DFT results

| Crystal | Space group | System | Theory | Remark | Result |
|---|---|---|---|---|---|
| cubic Cu6SnO8 | Fm-3m | neutral Sn interstitial, 30-site supercell, all Δμ = 0 relative to the elemental phases | BEEF-vdW | doubtful: it includes the strain energy of another functional's geometry | formation energy 1.21 eV |
| monoclinic Ba2Sn3O8 | C2/m | - | LAK | - | volume 16.5 Å³/atom |
| (001)-oriented tetragonal Ti2GeO6 surface | P42/mnm | t_film = 8.8 Å | HISS | - | electron affinity 4.09 eV |
| C15 TaCr2 | - | - | MS-PBEl | - | density of states within about 0.4 eV of the Fermi level 0.963 states/eV per atom |